## a free-standing (010) film of 6 cation layers cut from polar orthorhombic (Pca21) ZrO2, polar axis c, at -1.5% biaxial strain, bare
PBEsol on r²SCAN+rVV10 geometries results
remark: not checked against measurements
surface energy (mean of both faces, relative to the equally strained crystal): 1.78 J m-2
energy difference ΔE relative to the undeformed monoclinic (P21/c) bulk crystal: 546.8 meV per cation
total energy of the uncleaved crystal at matching strain relative to that of undeformed monoclinic bulk (space group P21/c): 64.1 meV per cation
absolute electrostatic potential energy difference between the vacuum regions on either side of the slab: 0.00 eV

## freestanding Hf₀.₅Zr₀.₅O₂ membrane with (111) faces and 3 cation layers, derived from the polar oIII polymorph (Pca2_1), polar axis: c, ordering: alternate Hf and Zr planes, cell area: 45 Å², adsorbed per face: 4 H₂O/cell, positive-to-negative face transfer: 1 H⁺/cell
r²SCAN+rVV10 results
remark: not checked against measurements
surface energy (mean of both faces, relative to the crystal and free H2O at 0 K): -0.29 J m-2
energy above the monoclinic bulk (space group P21/c), with H₂O referenced to the free molecule at 0 K: -100.0 meV per cation
parent-crystal ΔE vs. bulk monoclinic (P21/c): 38.7 meV per cation
energy change per cell on H₂O uptake, relative to the bare film (negative if favourable): -10.689 eV

## unsupported (110) nanosheet comprising 4 cationic layers of orthorhombic Pbcn-HfO₂, orientation given for a 4.9 × 5.7 × 5.2 Å bulk cell, each surface carrying 3 adsorbed H₂O per 39 Å²
PBEsol on r²SCAN+rVV10 geometries results
remark: the same calculation in r2SCAN+rVV10 missed its lab check
surface energy (mean of both faces, relative to the crystal and free H2O at 0 K): -0.35 J m-2
[E(slab + n H₂O) − E(bare slab) − n E(H₂O)]/n: -1.486 eV

## free-standing brookite TiO₂ nanosheet with (100) faces and 6 cation layers, orientation given for a 9.2 × 5.4 × 5.1 Å bulk cell, each surface carrying 1 adsorbed HF per 28 Å²
PBEsol on r²SCAN+rVV10 geometries results
remark: not checked against measurements
surface energy (mean of both faces, relative to the crystal and free HF at 0 K): 0.13 J m-2
[E(slab + n HF) − E(bare slab) − n E(HF)]/n: -1.532 eV